{"compound": "anti-B-sesquioxide-type magnesium nitride", "method": "PET-MAD-S 1.6 (machine-learned potential)", "enthalpy of formation [eV per atom]": -0.86, "experiment": "Mg3N2 (Ia-3): formation enthalpy -463.2 kJ/mol (298 K)"}
{"compound": "Pt2 Rh1 Zn1", "space_group": "I-4m2", "method": "rev-vdW-DF2", "enthalpy of formation [eV per atom]": -0.22}
{"compound": "Mo2Ru", "space_group": "P-3m1", "method": "r2SCAN", "enthalpy of formation [eV per atom]": 0.19}
{"compound": "Ca1 In1 O1 Y2", "space_group": "P4/mmm", "method": "LDA", "enthalpy of formation [eV per atom]": -1.66}
{"compound": "Cd1 Hg1 Mg1 S4 Zn1", "space_group": "Pm", "method": "HSE06", "enthalpy of formation [eV per atom]": -0.89}
{"compound": "Ge4 Pb5 Si3", "space_group": "P3m1", "method": "OFR2", "remark": "doubtful: it includes the strain energy of another functional's geometry", "enthalpy of formation [eV per atom]": 0.31}
{"compound": "Br3 Cl1 Sr2", "space_group": "P-4m2", "method": "PBEsol", "enthalpy of formation [eV per atom]": -2.34}
{"compound": "F1 O2 Sb1 Zn1", "space_group": "P2₁/m", "method": "rVV10", "enthalpy of formation [eV per atom]": -1.75}
{"compound": "As2 Ga4 N1 P1", "space_group": "P-42m", "method": "HSE06", "enthalpy of formation [eV per atom]": -0.29}
{"compound": "Co3 Ge2 Sn2", "space_group": "Immm", "method": "LDA", "remark": "doubtful: it includes the strain energy of another functional's geometry", "enthalpy of formation [eV per atom]": -0.06}
{"compound": "Au1 Co1 Sn4", "space_group": "P4/mmm", "method": "rMS-RPBEl", "enthalpy of formation [eV per atom]": -0.13}
{"compound": "Hf1 S5 Se1 Sn2", "space_group": "Cm", "method": "optB88-vdW", "enthalpy of formation [eV per atom]": -0.84}
{"compound": "Zr2VN3", "space_group": "Amm2", "method": "HSE06", "enthalpy of formation [eV per atom]": -1.25}
{"compound": "Li1 Ru1 Si1 Ta1", "space_group": "F-43m", "method": "PET-OMat-S (machine-learned potential)", "enthalpy of formation [eV per atom]": -0.50}
{"compound": "Hf1 Pt1 S1 Se5 Sn1", "space_group": "P1", "method": "rVV10", "enthalpy of formation [eV per atom]": -0.62}
{"compound": "SnCd2SSe2", "space_group": "P3m1", "method": "PBEsol", "enthalpy of formation [eV per atom]": -0.49}
{"compound": "MnBiSbO6", "space_group": "P312", "method": "r2SCAN", "enthalpy of formation [eV per atom]": -1.36}
{"compound": "Cd1 Pb4 S3 Se2", "space_group": "I4mm", "method": "r²SCAN+rVV10", "enthalpy of formation [eV per atom]": -0.69}
{"compound": "Cs2 Hg1 Pb1 Se4", "space_group": "I-4", "method": "PBEsol", "enthalpy of formation [eV per atom]": -0.62}
{"compound": "Ni1 Pd1 Zn2", "space_group": "P4/mmm", "method": "PET-OMat-S (machine-learned potential)", "enthalpy of formation [eV per atom]": -0.38}
{"compound": "Ca2 Mg1 Rh2", "space_group": "Immm", "method": "SevenNet-0 (machine-learned potential)", "remark": "doubtful: it relaxed to a cell whose proportions differ from the given one's by over 8%", "enthalpy of formation [eV per atom]": -0.46}
{"compound": "LaMnSi2", "space_group": "Cmcm", "method": "SevenNet-0 (machine-learned potential)", "enthalpy of formation [eV per atom]": -0.62}
{"compound": "Cl6 Mg1 Zn2", "space_group": "C2/m", "method": "r²SCAN+D3(BJ)", "enthalpy of formation [eV per atom]": -1.66}
{"compound": "Co2 Cu1 Hf3", "space_group": "P4/mmm", "method": "optB86b-vdW", "enthalpy of formation [eV per atom]": -0.33}